Calculations on the gas-phase protolysis Si(CH3)2(N(CH3)2)(OCH3) + CH3OH → Si(CH3)(N(CH3)2)(OCH3)2 + CH4 with CCSD(T)//ωB97X-D3(BJ) yield a ΔH_rxn at 298 K of -121.2 kJ mol⁻¹.

With RPBE//rev-vdW-DF2, we obtain for the H2O* → OH* + H* step on the (211) facet of Rh precovered with 1.7 hfac per nm² (1.78 nm² cell, hfac: hexafluoroacetylacetonate) (remark: not checked against measurements; the layer rearranges into a lower form than its reference; the layer has a lower arrangement that the search missed; the search may have missed a lower arrangement of the layer) a ΔEr (each adsorbed species calculated separately) of -0.10 eV.

With HSE06 ΔSCF on r²SCAN geometries, we obtain for a Ga atom (neighbours O at 1.82, 1.87 and 1.89 Å; H at 1.59 Å; nearest metal Zn at 2.95 Å; 1.59 Å from the defect) at an O vacancy holding one H (charge +1; as H on metal; the missing O was bonded to 2 Ga and 1 Zn; nearest metals Ga at 1.9 Å, Zn at 2.0 Å, Ga at 2.5 Å, Ga at 2.5 Å and Zn at 3.5 Å) in amorphous gallium zinc oxide with an atomic Ga:Zn ratio of 2:1 (remark: not checked against measurements; a learned potential made the glass; includes a lasting rearrangement of the glass; without the cell's charged background, about 0.2 eV higher per unit of positive charge) a gallium 2p core-level binding energy minus its mean value in the film without defects of 0.34 eV.

With dielectric-dependent r²SCAN hybrid on r²SCAN geometries, we obtain for Al on Cd's site at the Cd core of the Frank partial of interstitial type in cadmium telluride (CdTe) in #216 (b = 1/3⟨111⟩, line direction ⟨110⟩, stacking fault on (111), lowest-energy core structure found, one defect per 18.5 Å of dislocation line) (remark: the same calculation in r2SCAN missed its lab check in Si; includes the potential of a charged line, which depends on the cell) an Eb to the dislocation (q = +1, Eb > 0 attractive) of 0.56 eV.

Calculations on an In atom (bonded to 5 O at 2.02 to 2.20 Å) in amorphous InGaZnO4 (cooled at 3 K/ps) (defect-free, quenched sample 6) with r²SCAN (remark: such values missed their lab check, which had only other elements; a learned potential made the glass; the sign means little, as η is near 1) yield an indium-115 quadrupolar coupling C_Q of 85 MHz and a ηQ of 0.90.

With HISS, we obtain for interstitial H near the SiO2/GaN(1-100) interface (3.3 Å deep in the amorphous SiO2 measured from interface #1, number of bonds: 1 to O for charge +1 e, 1 to Si for charge -1 e) (remark: one site in one model; its depth differs with its charge; the same calculation in HSE06 missed its lab check) an effective U for charge state 0 of -3.21 eV.

Calculations on a free-standing (110) nanofilm (thickness 1.91 nm) of intermetallic OsAl in #221 (9-layer slab) with RPBE on rescaled r²SCAN geometries yield a density of states at the Fermi level of 0.827 states/(eV atom).

Calculations on Mg on Ga's site next to Mg on Ga's site in beta-Ga2O3 in C2/m (charge +1, spin 3/2, on the Ga site with 6 O at a mean 2.00 Å and the Ga site with 6 O at a mean 2.00 Å, about C1 symmetry, nucleus: Mg with 6 O at 1.97 to 2.15 Å, part of the defect, 2.15 Å from the atom with the most spin) with DD-PBE0 on HSE06 geometries (remark: the isotropic part lacks core polarization) yield a ²⁵Mg isotropic hyperfine coupling constant of 1.27 MHz and a ²⁵Mg axial hyperfine parameter b (A∥ = a + 2b) of 0.08 MHz.